Computed values

SrTm2S4 (Pnma), (100)-oriented surface, Sr termination above S, from the bulk band edges
functional: DFT-HSE06
remark: 4f levels left out
conduction band minimum below the vacuum level: 2.46 eV

nantokite (CuCl), (100)-oriented surface, half a layer of Cu termination above Cl, from the bulk band edges
functional: DFT-r2SCAN
conduction band minimum below the vacuum level: 3.79 eV

BaMo2O2(P2O7)2 (P2_1/c), (10-2)-oriented surface, O (out of 3 O) termination above 2 O (out of 3 O) and P, from the bulk band edges
functional: r2SCAN+U
conduction band minimum below the vacuum level: 5.96 eV

AgV(SO4)2 (R-3), (10-14)-oriented surface, O termination above O and O, from the bulk band edges
functional: r2SCAN+U
conduction band minimum below the vacuum level: 5.20 eV

Ag2CdSiTe2Se2 (Fmm2), (101)-oriented surface, 2 Te termination above Se, from the bulk band edges
functional: r2SCAN+rVV10
conduction band minimum below the vacuum level: 4.78 eV

Sr4Ti3IrO12 (P4/m), (110)-oriented surface, Sr4O4 termination above 2 O, from the bulk band edges
functional: DFT-r2SCAN
conduction band minimum below the vacuum level: 2.45 eV

CaFeOSe (Cmc21), (110) surface, ending in O over Fe, from the bulk band edges
functional: DFT-HSE06
conduction band minimum below the vacuum level: 2.65 eV

TeF4 (P2_12_12_1), (102)-oriented surface, half a layer of F termination above F (out of Te2F3), Te (out of Te2F3), F, half a layer of F and F, from the bulk band edges
functional: r2SCAN+rVV10
conduction band minimum below the vacuum level: 3.87 eV

KBi2CuS4 (Cmc2_1), (110)-oriented surface, S termination above Bi, from the bulk band edges
functional: DFT-r2SCAN
conduction band minimum below the vacuum level: 3.47 eV

LaF3 (P6_3cm), (11-20)-oriented surface, half a layer of F termination above F, from the bulk band edges
functional: DFT-HSE06
conduction band minimum below the vacuum level: 0.18 eV

Cu2SiTe3 (Cc), (010)-oriented surface, CuSiTe2 termination above Cu2Te2, from the bulk band edges
functional: r2SCAN+rVV10
conduction band minimum below the vacuum level: 4.20 eV

MgCdSi2P4 (I-4), (001) surface, ending in half a plane of CdSi over 2 P, from the bulk band edges
functional: DFT-r2SCAN
conduction band minimum below the vacuum level: 3.50 eV

Ca2TiO4 (Fddd), (010) surface, ending in 2 O over Ca, from the bulk band edges
functional: DFT-HSE06
conduction band minimum below the vacuum level: 2.43 eV

VOF3 (P2_1/c), (100)-oriented surface, F termination above O, from the bulk band edges
functional: DFT-HSE06
conduction band minimum below the vacuum level: 5.84 eV

C10H8Br4CdN2 (P2_1/c), (11-2)-oriented surface, Br (out of HBr2) termination above C3H3Br (out of C5H4Br), C2NH2 (out of C3NH2), CdC3H2Br (out of CdC4H2Br2), C2NH (out of C3NH2), C5H3Br (out of C5H4Br) and N, from the bulk band edges
functional: r2SCAN+rVV10
conduction band minimum below the vacuum level: 3.14 eV

NbBr4 (C2/m), (20-1)-oriented surface, 3 Br termination above Br, from the bulk band edges
functional: DFT-HSE06
conduction band minimum below the vacuum level: 5.05 eV

CdZnSn2As4 (I-4), (110) surface, ending in As over CdSn, from the bulk band edges
functional: DFT-HSE06
conduction band minimum below the vacuum level: 4.66 eV

LiMgAsO4 (Pnma), (100)-oriented surface, Mg termination above 2 O, from the bulk band edges
functional: DFT-r2SCAN
conduction band minimum below the vacuum level: 1.81 eV

Cu2ZnSiTeS3 (Cm), (110)-oriented surface, half a layer of Zn termination above Te, from the bulk band edges
functional: DFT-r2SCAN
conduction band minimum below the vacuum level: 3.22 eV

Cs2Fe(SO4)2·6H2O (P21/c), (10-2) surface, ending in half a plane of H over half a plane of H and H, from the bulk band edges
functional: DFT-HSE06
conduction band minimum below the vacuum level: 0.46 eV

HgBeTe2 (I-42d), (110)-oriented surface, Te termination above HgBe, from the bulk band edges
functional: DFT-HSE06
conduction band minimum below the vacuum level: 3.55 eV

Cd2Ge2As3P (C2), (11-1) surface, ending in As over CdGe, from the bulk band edges
functional: r2SCAN+rVV10
conduction band minimum below the vacuum level: 4.66 eV

Ag2NiCr2S6 (C2/m), (11-1)-oriented surface, S termination above AgCr, from the bulk band edges
functional: DFT-HSE06
conduction band minimum below the vacuum level: 5.41 eV

Mg2OS (Pmmn), (001) surface, ending in MgS over O, from the bulk band edges
functional: DFT-r2SCAN
conduction band minimum below the vacuum level: 1.58 eV